Computed values

formula; functional; remark; log10 of the rate constant for desorption in s⁻¹ at 200 °C; log10 of the rate constant for desorption in s⁻¹ at 300 °C; log10 of the rate constant for desorption in s⁻¹ at 400 °C
AlCl3 adsorbed on W(110); detailed balance with unit sticking on r2SCAN+rVV10//rev-vdW-DF2; "the same calculation in rev-vdW-DF2 missed its lab check on binding energies; some starts fell apart, so it may be short-lived"; -12.1; -7.2; -3.8